{"formula": "CSi₉", "sg": "I-4m2", "case": "neutral C monovacancy (V_C), 50-atom cell", "xc": "r²SCAN", "average DOS within approximately ±0.4 eV of the Fermi level [states/eV per atom]": 0.128}
{"formula": "thorium titanate", "sg": "C2/c", "case": "In at the Ti position (In_Ti), 12.5% In", "xc": "r²SCAN", "lattice parameter a [Å]": 10.86, "length of lattice vector b [Å]": 8.649, "length of lattice vector c [Å]": 5.249, "average distance from the dopant site to its 6 nearest neighbors [Å]": 2.129, "atomic volume change ΔΩ/Ω_0 [%]": 1.658}